DFT results

Compound & Symmetry & Functional & ξ0 (clean limit) [nm] & Product λ⟨ω²⟩ of EPC constant and mean square phonon frequency in r2SCAN, with any SOC correction [meV²] & Logarithmic average phonon frequency ω_log in r2SCAN, including any spin-orbit correction [meV] \\
\hline
TiTa6Mo5 & Cmmm & Eliashberg theory (on r2SCAN's linear response, with PBEsol's spin-orbit correction) & 209.2 & 210 & 16.3 \\